- Y3NiAl2 (Pnma, no. 62): r2SCAN electrons per atom (filled shells, Y 4d) 2.0, band centre from the Fermi level (filled shells, Y 4d) -1.62 eV, electrons per atom (filled shells, Ni 3d) 8.8, band centre from the Fermi level (filled shells, Ni 3d) -1.96 eV, electrons per atom (filled shells, Al 3p) 2.5, band centre from the Fermi level (filled shells, Al 3p) -1.68 eV
- ScMgAgSn (Pmmm): r2SCAN electrons per atom (filled shells, Sn 5p) 3.6, band centre from the Fermi level (filled shells, Sn 5p) -2.62 eV